compound & case & method & WBI(Ga–Sb_leaving) & IAO-derived charge of the gallium center [e] & net atomic charge of the leaving Sb from IAO population analysis [e] \\
\hline
second saddle point along the reaction path for Ga–Sb bond rupture by HBr in water-solvated Ga(OH)₂(H₂O)-SbH₂ (cluster model for GaSb) & 3 further explicit waters, etchant at 1 mol/L, its parts already together, a path on which the metal first binds the new group; at this point: H transfer & ωB97M-V/SMD//B3LYP-D4 & 0.81 & 0.87 & 0.44 \\
the third transition state in the aqueous oxidation of the Ga-Sb bond of Ga(OH)2(H2O)-SbH2 (a cluster model of GaSb) by Br2 & 3 further explicit waters, etchant at 1 mol/L, multistep oxidation; at this point: Ga-Sb breaks & ωB97M-V/SMD//B3LYP-D4 & 0.33 & 1.27 & 0.67 \\